{"compound": "amorphous Ga-Zn oxide (Ga:Zn = 1:1)", "system": "O atom (bonded to 2 Ga and 1 Zn at 1.81 to 1.94 Å), defect-free, quenched sample 8", "method": "r2SCAN with semicore states", "remark": "such values missed their lab check; a learned potential made the glass", "¹⁷O quadrupole coupling constant (C_Q) [MHz]": 4.31}
{"compound": "the intermediate in the aqueous cleavage of the Si-O bond of Si(OSiH3)2(CH3)-OSiH3 (a cluster model of a low-k organosilicate) by H3PO4", "system": "3 further explicit waters, etchant at 1 mol/L, associative path; at this point: adduct", "method": "ωB97M-V/SMD//B3LYP-D4", "Si(central)–O(leaving) Wiberg index": 0.54}
{"compound": "reaction TiBr4* + Al* → TiBr3* + AlBr* on Al-terminated γ-TiAl(110) precovered with 17.5 Al per nm²", "system": "supercell area of 1.37 nm²", "method": "harmonic transition-state theory on r2SCAN+rVV10//rev-vdW-DF2", "remark": "the same calculation in rev-vdW-DF2 missed its lab check on clean surfaces' barriers; the energy of spin polarization is rev-vdW-DF2's; the slab's lower magnetic state isn't used; may be too fast, as any rise to the separated fragments isn't counted", "log10 of the forward rate constant in s⁻¹ at 200 °C, per site at unit coverages": 8.0, "log10 of the forward rate constant in s⁻¹ at 300 °C, per site at unit coverages": 8.9, "log10 of the forward rate constant in s⁻¹ at 400 °C, per site at unit coverages": 9.5}
{"compound": "Si2H6 adsorbed on fluorinated anatase TiO2(101), with 5.2 terminal F and 5.2 bridging F per nm²", "system": "coverage 0.86 per nm², intact", "method": "HSE06-D3//r2SCAN+rVV10", "remark": "not checked against measurements; at best metastable, as a reacted form is lower in r2SCAN+rVV10", "adsorbate binding energy E_b (more negative = stronger binding) [eV]": -0.41}
{"compound": "a-SiO2 with free OH (reconstructed) + 4.1 HCl nm⁻²", "system": "recoil ejection of SiCl2 from the surface, single trajectory, recoil energy 32.21 eV, whole SiCl2 group kicked along the outward surface normal, 2 Si–O bonds to the surface, group's Si atom 1.29 Å below the topmost atom, 1.45 nm² cell, 0 K", "method": "r2SCAN molecular dynamics", "remark": "a learned potential made the glass", "magnetic moment summed over the atomic spheres of the SiCl2 at 56.72 fs [μB]": 0.79, "magnetic moment summed over the atomic spheres of the SiCl2 at 67.22 fs [μB]": 0.94, "magnetic moment summed over the atomic spheres of the SiCl2 at 76.22 fs [μB]": 0.97, "magnetic moment summed over the atomic spheres of the SiCl2 at 86.72 fs [μB]": 1.01}
{"compound": "zinc-blende GeSi", "system": "sulfur at the germanium position (S_Ge), ordered approximant, 1×10²⁶ neutral defects/m³", "method": "HSE06 (partly with r2SCAN force constants) + T-matrix and Boltzmann transport", "remark": "the same calculation in r2SCAN missed its lab check; rough, as its electronic state depends on the k-points; the real, disordered material conducts heat much less well; rough, as a distortion around the defect is nearly unstable; the force constants are rough", "lattice thermal conductivity (LTC) at T = 200 K [W/(m K)]": 29.9, "lattice thermal conductivity (LTC) at T = 400 K [W/(m K)]": 20.9, "lattice thermal conductivity (LTC) at T = 600 K [W/(m K)]": 16.9}
{"compound": "product complex (PC) for the ligand exchange Ni(CH2CHCH2)2(g) + SiCl(CH3)3(g) → Ni(CH2CHCH2)Cl(g) + Si(CH2CHCH2)(CH3)3(g)", "system": "spin multiplicity 1", "method": "ωB97X-D3(BJ)", "interatomic distance R(Ni-C) for the bond cleaved during the reaction [Å]": 2.10, "Ni-C Mayer bond order (bond broken by the reaction)": 0.93, "interatomic distance R(Si-Cl) for the bond cleaved during the reaction [Å]": 4.17, "Si-Cl Mayer bond order (bond broken by the reaction)": 0.00, "separation of the nickel and chlorine atoms between which the reaction forms a bond [Å]": 2.18, "MBO of the Ni–Cl bond that forms in the reaction": 0.80}
{"compound": "wurtzite OZn", "system": "silver-magnesium pair (Ag_Zn–Mg_Zn), charge +1, spin 1, about C1 symmetry, nucleus: Ag with 4 O at 2.08 to 2.13 Å, part of the defect and with the most spin", "method": "HSE", "remark": "transition-metal guests' couplings missed their lab check; the orbital term is left out, and may be large", "anisotropic ¹⁰⁷Ag hyperfine constant b (A_∥ = a + 2b) [MHz]": -4.32}